GdRu₂B₂(0 1 0) slab (space group #70), 6.7 Å thick film by PBEsol+SOC => surface energy σ 2.26 J/m2
InGaO2 (space group R-3m), (10-10) surface, 3.5 Å film by LDA (remark: doubtful: it includes the strain energy of another functional's geometry) => surface energy σ 1.37 J/m2
Cs₃H₂F(1 0 0) slab (space group #139), 4.3 Å thick film by HSEsol (remark: doubtful: it includes the strain energy of another functional's geometry) => surface energy σ 0.18 J/m2
MgSnGe2O6 (space group C2/c), (001) surface, 10.7 Å film by r2SCAN => surface energy σ 0.77 J/m2
Fe (space group Fm-3m), (111) surface, 7.9 Å film by LDA (remark: doubtful: it includes the strain energy of another functional's geometry) => surface energy σ 3.54 J/m2; vs measured: Fe (δ, Im-3m): mean surface energy 2.22 J/m² (high temperature, printed temperature unit doubtful)
Sc₅PS₄(0 1 0) slab (space group #71), 10.3 Å thick film by HISS (remark: doubtful: it includes the strain energy of another functional's geometry) => surface energy σ 0.68 J/m2
RuSbP(1 0 0) slab (space group #31), 12.1 Å thick film by SevenNet-0 (machine-learned potential) => surface energy σ 0.67 J/m2
Sc₃PdAl₃Si₂(101̄0) slab (space group #189), 5.7 Å thick film by r2SCAN => surface energy σ 1.49 J/m2
IrCo₂Al(1 1 0) slab (space group #123), 3.7 Å thick film by MACE-MPA-0 (machine-learned potential) => surface energy σ 2.17 J/m2
Al₅NAs₄(0 1 0) slab (space group #8), 7.7 Å thick film by vdW-DF3-opt2 (remark: doubtful: it includes the strain energy of another functional's geometry) => surface energy σ 0.76 J/m2
Mn₂Fe₄Ni(112̄0) slab (space group #166), 6.0 Å thick film by PET-OMat-S (machine-learned potential) => surface energy σ 2.51 J/m2
TaRhNiCu (space group I-4m2), (100) surface, 7.6 Å film by rMS-RPBEl (remark: doubtful: it includes the strain energy of another functional's geometry) => surface energy σ 2.63 J/m2
B1 TaC(0 0 1) slab, 6.7 Å thick film by r2SCAN => surface energy σ 1.65 J/m2; vs measured: TaC (phase not stated): mean surface energy 1.29 J/m² (1373 K)
Mg4PtCu (space group I422), (100) surface, 6.4 Å film by HSE06 (remark: doubtful: it includes the strain energy of another functional's geometry) => surface energy σ 1.13 J/m2
Li₂YO₆I(112̄0) slab (space group #148), 5.1 Å thick film by SG4 (remark: doubtful: it includes the strain energy of another functional's geometry) => surface energy σ 1.20 J/m2
CmPd3 (space group Pm-3m), (111) surface, 4.7 Å film by HSE06 (remark: not the ground state; doubtful: it includes the strain energy of another functional's geometry) => surface energy σ 1.23 J/m2
CrRh₅(101̄0) slab (space group #189), 4.0 Å thick film by LDA+SOC (remark: doubtful: it includes the strain energy of another functional's geometry) => surface energy σ 3.24 J/m2
LaFeO3 (space group R-3c), (11-20) surface, 8.2 Å film by HSE06 (remark: doubtful: it includes the strain energy of another functional's geometry) => surface energy σ 0.91 J/m2
Hf2CBi (space group P63/mmc), (11-20) surface, 6.8 Å film by AM05 (remark: doubtful: it includes the strain energy of another functional's geometry) => surface energy σ 1.85 J/m2
Tl2ReCl2Br4 (space group C2/m), (110) surface, 11.5 Å film by PBEsol+SOC (remark: not the ground state; doubtful: it includes the strain energy of another functional's geometry) => surface energy σ 0.04 J/m2
Sc₂GeTe(112̄0) slab (space group #194), 4.0 Å thick film by r2SCAN => surface energy σ 0.93 J/m2
CuInSTe (space group Cc), (010) surface, 8.2 Å film by HSE03 (remark: doubtful: it includes the strain energy of another functional's geometry) => surface energy σ 0.34 J/m2
Ba4SbS2 (space group Cmcm), (110) surface, 8.9 Å film by r2SCAN+D4 (remark: doubtful: it includes the strain energy of another functional's geometry) => surface energy σ 0.54 J/m2
Ti₈C₂N₃(1 1 0) slab (space group #12), 5.1 Å thick film by PBEsol => surface energy σ 2.65 J/m2
NbRh₂Al₃(1 1 0) slab (space group #123), 4.2 Å thick film by HSE06 (remark: doubtful: it includes the strain energy of another functional's geometry) => surface energy σ 1.96 J/m2
Mn₅Fe₂(1 0 0) slab (space group #15), 10.7 Å thick film by PBEsol (remark: doubtful) => surface energy σ 3.44 J/m2
SnGe2Te6 (space group C2/c), (110) surface, 8.7 Å film by MS1 (remark: doubtful: it includes the strain energy of another functional's geometry) => surface energy σ 0.17 J/m2
ZrAu₂Ga(1 1 0) slab (space group #225), 9.3 Å thick film by r2SCAN => surface energy σ 1.12 J/m2
full-Heusler HfPd₂Sn(1 1 0) slab, 11.5 Å thick film by LDA (remark: doubtful: it includes the strain energy of another functional's geometry) => surface energy σ 1.59 J/m2
FrKCl₂(112̄0) slab (space group #166), 11.7 Å thick film by r2SCAN+D3(BJ) => surface energy σ 0.28 J/m2
BaAg₂Sn₂(1 0 0) slab (space group #139), 9.6 Å thick film by PET-MAD-S 1.6 (machine-learned potential) => surface energy σ 0.74 J/m2
BaSrZr₂O₆(1 0 0) slab (space group #121), 5.8 Å thick film by rigid-ion Morse (force field) => surface energy σ 1.78 J/m2